DFT results

HISS run on c-diindium trioxide, substitutional C on the O site (CO), overall spin moment 0 μB when the defect charge is +6, 1 μB when it is +5 (remark: it has rearranged away from the named sites; one charge is never the lowest (negative U); an unsure charge correction; the host also self-traps holes; such values missed their lab check) finished: emission width at 0 K (hole capture at charge +5) = 0.44 eV
DD-r²SCAN run on alpha-aluminum(III) oxide, substitutional Mo on the Al site (MoAl), overall spin moment 1 μB when the defect charge is -2, 0 μB when it is -3 (remark: such values missed their lab check) finished: emission width at 0 K (hole capture at charge -3) = 0.73 eV
HISS run on diamond cubic Si (Fd-3m), S on Si's site next to Sb on Si's site, net spin 0 μB at charge +1 and 1 μB at charge 0 (remark: it has rearranged away from the named sites; depends on the cell's size; such values missed their lab check) finished: emission width at 0 K (hole capture at charge 0) = 0.07 eV
HISS run on aluminium nitride, O in an interstitial position (O_i), total spin moment of 1 μB in the -1 charge state and 0 μB in the -2 charge state, with a metastable structure in the -1 charge state (remark: one charge is never the lowest (negative U); such values missed their lab check) finished: emission width at 0 K (electron capture at charge -1) = 0.78 eV, emission width at 0 K (hole capture at charge -2) = 0.44 eV
DD-r²SCAN run on 4H-carborundum (P6_3mc, No. 186), Ti-Be pair (TiSi–BeSi), hk configuration on Si sites, total magnetic moment 1 μ_B for q = -1 and 0 μ_B for q = -2 (remark: such values missed their lab check) finished: emission width at 0 K (electron capture at charge -1) = 0.54 eV
DD-r²SCAN run on carbon (Fd-3m, No. 227), divacancy (VC–VC), overall spin moment 0 μB when the defect charge is +2, 1 μB when it is +1 (remark: such values missed their lab check) finished: emission width at 0 K (electron capture at charge +2) = 0.22 eV
HISS run on gallium monoarsenide, H-Ga pair (H_i–Ga_As), overall spin moment 0 μB when the defect charge is +1, 1 μB when it is 0 (remark: the spin is unsure; such values missed their lab check) finished: emission width at 0 K (electron capture at charge +1) = 0.23 eV
HISS run on hafnium zirconate (Pc, No. 7), substitutional La on the Hf site (LaHf), overall spin moment 3 μB when the defect charge is +2, 2 μB when it is +1 (remark: the same atoms are lower as another defect; the spin is unsure; such values missed their lab check) finished: emission width at 0 K (electron capture at charge +2) = 0.55 eV
HISS run on m-hafnium(IV) oxide, oxygen divacancy (VO–VO), O sites with 4 Hf ligands, mean bond length 2.20 Å, and 3 Hf ligands, mean bond length 2.08 Å, net spin moment 0 μB when the charge is +2 and 1 μB when it is +1, metastable geometry at charge +2 (remark: the pair isn't bound at some charges; such values missed their lab check) finished: emission width at 0 K (electron capture at charge +2) = 0.45 eV
HISS run on germanium, In-In pair (InGe–InGe), overall spin moment 0 μB when the defect charge is 0, 1 μB when it is -1 (remark: the pair isn't bound at some charges; such values missed their lab check) finished: emission width at 0 K (electron capture at charge 0) = 0.14 eV, emission width at 0 K (hole capture at charge -1) = 0.10 eV
HISS run on beta-Si3N4 (P63/m), Ti on Si's site next to interstitial H, net spin 1 μB at charge -2 and 0 μB at charge -3, in a metastable form at charge -2 (remark: a lower electronic state was found; the pair isn't bound at some charges; such values missed their lab check) finished: emission width at 0 K (hole capture at charge -3) = 0.68 eV
HISS run on InGaZnO4 (P2/m), Mg on Zn's site next to a vacancy of In, with its cations ordered, on the In site with 6 O neighbours at a mean 2.19 Å, net spin 1 μB at charge -2 and 0 μB at charge -3 (remark: the same atoms are lower as another defect; the pair isn't bound at some charges; such values missed their lab check) finished: emission width at 0 K (hole capture at charge -3) = 0.53 eV